Simulation summary

formula & symmetry & case & theory & remark & result \\
\hline
aqueous conversion of [Sr(NH2OH)(H2O)7]²⁺ (dodecahedral, singlet, ligand bound by 1 amine N, protonated at O on N) to [Sr(NH2OH)(H2O)7]²⁺ (dodecahedral, singlet, ligand bound by 1 O on NH, protonated at coordinated O on N) & - & ligand, in any protonation state: hydroxylamine & LC-ωPBE-D3(BJ)/SMD//B3LYP-D4 with no outer waters & not checked against measurements & standard Gibbs energy change at 25 °C 10.0 kJ/mol \\
a (001) superlattice of rock-salt SrO and BaO & - & 2 and 2 cation planes in turn, stress-free & HSE06 on r²SCAN+rVV10 geometries & not checked against measurements & energy relative to 0.5 rock-salt SrO + 0.5 rock-salt BaO 54.5 meV per formula unit \\
KCu$_{4}$Sb$_{2}$ & R$\bar{3}$m, rhombohedral & after r2SCAN structural relaxation & r²SCAN + Boltzmann transport with a constant relaxation time & this method missed its lab check on Hall coefficients for a constant mean free path; the mean Hall coefficient's sign depends on the scattering that is assumed; so anisotropic that a polycrystal's value can lie far from the mean; numerically unsure, as it hardly conducts in one direction & ordinary weak-field Hall coefficient at 295 K (negative if electron-like) (field along a) -5.72 ×10⁻¹⁰ m³/C; ordinary weak-field Hall coefficient at 295 K (negative if electron-like) (field along c) 4.34 ×10⁻¹⁰ m³/C; ordinary weak-field Hall coefficient at 295 K (negative if electron-like) (averaged over directions) -2.37 ×10⁻¹⁰ m³/C \\
CH$_{3}$C(C)C(CH)CH$_{3}$ on Ru(0001) & - & - & rev-vdW-DF2 & - & net Bader charge on the adsorbate -0.84 e; work function change on adsorption (one adsorbate per 1.02 nm²) -0.79 eV; highest harmonic wavenumber of the adsorbate 3025 cm-1 \\
melt-quenched amorphous InGaZnO$_{4}$ (quench rate 270 K/ps) & - & O atom (neighbours Zn at 1.87 Å (which has 4 O), Zn at 1.94 Å (5 O), Zn at 2.01 Å (5 O), Ga at 2.06 Å (4 O); 3.72 Å from the defect) at interstitial H (charge -1; as H on metal; nearest metals Ga at 1.7 Å, In at 2.3 Å, Ga at 2.5 Å, Ga at 2.6 Å and Zn at 3.1 Å) & r²SCAN ΔSCF & not checked against measurements; a learned potential made the glass; usually not the lowest form at this charge; without the cell's charged background, about 0.2 eV higher per unit of positive charge & core-level O 1s binding-energy shift (relative to its element's mean in the defect-free film) -0.11 eV \\
iron–osmium neutral-atom pair in isolation & - & spin-polarized (unrestricted), lowest state found & scalar-relativistic MP2 & unlike r2SCAN's & net number of unpaired spins (1.1 Å apart) 4; net number of unpaired spins (1.2 Å apart) 4 \\
reaction Ti(CH3CH(CH3)O)2* → Ti(CH3CH(CH3)O)* + CH3CH(CH3)O* on Si-terminated C54-TiSi2(111) & - & - & RPBE//rev-vdW-DF2 & this method puts whole depositions too far uphill & reaction energy (each species adsorbed separately) -0.05 eV \\
aqueous conversion of [Ce(H2PO4)(H2O)7]²⁺ (square antiprismatic, doublet, ligand bound by 1 phosphoryl O, protonated at phosphoryl O ×2) to [Ce(H2PO4)(H2O)8]²⁺ (capped square antiprismatic, doublet, ligand bound by 1 phosphoryl O, protonated at phosphoryl O ×2) & - & balanced by liquid water; ligand, in any protonation state: phosphate & ωB97M-V/SMD//B3LYP-D4 with no outer waters & not checked against measurements & standard Gibbs energy change at 25 °C 6.8 kJ/mol \\
hydrogenated amorphous silicon carbonitride (SiCN:H) with 39% H (modelled as Si36N22C28H54) & - & reaction Si-CH3 + HCl → Si-Cl + CH4 of one molecule with one Si-CH3 bond, at one 1.87 Å bond picked as typical, with the attacked Si bonded to 1 H and 3 C, and the leaving C to 3 H and 1 Si at angles of 105°, 113° and 114° to the bond & PBE0-D3(BJ) on r²SCAN+rVV10 geometries & the same calculation in r2SCAN+rVV10 missed its lab check on reaction energies; the glass is a bond-switching model & reaction energy (from the free gas and the empty glass, with the by-product removed to the gas, negative if favourable) -1.17 eV \\
gas-phase ion-pair formation e⁻ + Zn(dmae)2 → Zn(dmae)⁻ (rearranged) + dmae⁺ (rearranged) + e⁻ & - & dmae: 2-dimethylaminoethoxo & r²SCAN-D4//ωB97X-D3(BJ) & not checked against measurements & thermochemical threshold energy at 0 K 7.93 eV \\
gas-phase ion-pair formation e⁻ + GaMe2(Me-amd) → GaMe2⁺ + Me-amd⁻ + e⁻ & - & Me-amd: N,N'-dimethylacetamidinato & B2GP-PLYP-D3(BJ)//ωB97X-D3(BJ) & not checked against measurements & thermochemical threshold energy at 0 K 8.45 eV \\
gaseous BH3(NH3) & - & name: amminetrihydridoboron & ωB97M-V without VV10//ωB97X-D3(BJ) & - & dipole moment 5.32 D \\
gas-phase insertion WH2Cp2 + SiH2 → WH(SiH3)Cp2 & - & - & ωB97X-D3(BJ) & - & Hirshfeld charge on the W in the product 0.15 e; Hirshfeld charge on the Si in the product 0.09 e \\
c-BN & - & vacant boron site (VB), charge 0, spin 3/2, about Td symmetry, nucleus: B with 4 N at 1.56 Å, 2.88 Å from the atom with the most spin, mean of 12 alike & hybrid DFT (HSE06) & - & quadrupole coupling eQVzz/h of ¹¹B 0.01 MHz; net spin on the atom (in its Voronoi cell) -0.002 electrons; net p spin on the atom (in its PAW sphere) -0.002 electrons \\
4H-SiC & P6$_{3}$mc, hexagonal & chlorine–magnesium complex (ClC–MgSi), 4H polytype, charge -1, C1 symmetry, atom: the defect's Mg, with 3 C and 1 Cl as neighbours & DFT (r2SCAN) & - & on-site force constant (stiffest axis, with all other atoms held) 18.1 eV/Å²; on-site force constant (middle axis, with all other atoms held) 17.2 eV/Å²; on-site force constant (softest axis, with all other atoms held) 11.1 eV/Å² \\
a regular Si-O bond near the interface of amorphous SiO2 on amorphous InGaZnO4 (model 2) & - & 0.8 Å into the amorphous SiO2 from interface 2, total charge 0, reaction: Si-O + H2 → Si-H + H-O & DFT (r2SCAN) & one path at one site in one model; more than one step, with one saddle converged; not checked against measurements & energy of the transition state relative to the neutral site alone and H2 in the gas 1.89 eV \\
RuAl & Pm$\bar{3}$m, cubic & bound O–vacancy pair, with the vacancy on the Al site,, 2 Al and 2 Ru around O, one Ru hop giving V_Ru + Ru_Al, vacancy E$_{f}$ included, relative to O in O$_{2}$(g) and removed Al in its elemental phase & r²SCAN+rVV10 on rescaled r²SCAN geometries & not checked against measurements & solution energy (without zero-point energy) 2.04 eV; solution energy (with zero-point energy from r2SCAN) 2.06 eV \\
gaseous TiCl(NH2)2 & - & name: diamidochlorotitanium & CCSD(T)//ωB97X-D3(BJ) & not checked against measurements; spin-contaminated & vertical electron affinity 0.17 eV \\
SF$_{4}$ on unpassivated, bare Ir(111) & - & molecular adsorbate, areal density 0.98 nm⁻² & vdW-DF2 & at best metastable, as a reacted form is lower in r2SCAN+rVV10 & shortest bond from adsorbate S to surface Ir 2.35 Å \\
silver cluster containing 4 atoms, supported on copper(111) & - & lowest-energy non-flat-lying structure & r²SCAN+rVV10 & - & shortest Ag-Ag distance within the cluster 2.73 Å; shortest distance to a surface Cu atom 2.57 Å; net Bader charge on the cluster 0.03 e; net Hirshfeld spin moment on the cluster 0.0 μB; adhesion energy against the free cluster frozen in this shape (positive if bound) 6.59 eV \\
NiAl & Pm-3m & interstitial Cl, under 1 bar of Cl2, if no compound forms & r²SCAN+rVV10 on rescaled r²SCAN geometries & not checked against measurements; the small cell strains the interstitial, raising its energy & log10 of the solubility in Cl atoms per host atom (100 °C) -80.7; log10 of the solubility in Cl atoms per host atom (400 °C) -46.6; log10 of the solubility in Cl atoms per host atom (800 °C) -30.7 \\
a-InGaZnO (In:Ga:Zn = 3:2:1) & - & In atom (neighbours O at 2.03, 2.06, 2.10, 2.21 and 2.30 Å; nearest metal Ga at 3.13 Å; 2.44 Å from the defect) at an O vacancy (charge +1; the missing O was bonded to 3 In; nearest metals In at 2.1 Å, In at 2.4 Å, In at 3.2 Å, In at 3.3 Å and Ga at 3.5 Å) & LAK on r²SCAN geometries & a learned potential made the glass; it may ionize in a larger cell; this form is never the stable one in HSE06 & net s spin on the atom (in its PAW sphere) 0.017 electrons; net p spin on the atom (in its PAW sphere) 0.007 electrons; net d spin on the atom (in its PAW sphere) 0.004 electrons \\
AlI3 adsorbed on Al-terminated Al3Ti(110) & - & - & r²SCAN+rVV10//rev-vdW-DF2 & the same calculation in rev-vdW-DF2 missed its lab check; some starts fell apart, so it may be short-lived & adsorption energy (negative if bound) -2.47 eV; formation energy (against Al(s), HI(g) and H2(g)) -5.31 eV \\
interstitial Cu in amorphous MgAl$_{2}$O$_{4}$ & - & q = 0, ensemble mean over amorphous models, lowest-energy site in each & DFT (r2SCAN) & a learned potential made the glass & Bader charge of Cu 0.06 e; net spin moment 1 μB \\